Simulation summary

reduced-density amorphous InGaZnO$_4$ (ρ = 4.75 g cm⁻³), Ga atom (neighbours O at 1.81, 1.84 and 1.84 Å; H at 1.65 Å; nearest metal In at 2.97 Å; 1.65 Å from the defect) at an O vacancy holding one H (charge +1; as H on metal; the missing O was bonded to 1 Ga and 3 Zn; nearest metals Ga at 1.7 Å, Zn at 2.0 Å, Zn at 2.3 Å, Zn at 2.6 Å and Ga at 3.8 Å) / r2SCAN (remark: not checked against measurements; a learned potential made the glass; without the cell's charged background, about 0.2 eV higher per unit of positive charge; with the core hole its sign may differ) / initial-state Ga 1s binding-energy shift (relative to its element's mean in the defect-free film) 0.60 eV / initial-state Ga 1s binding-energy shift (relative to the same atom without the defect) 0.76 eV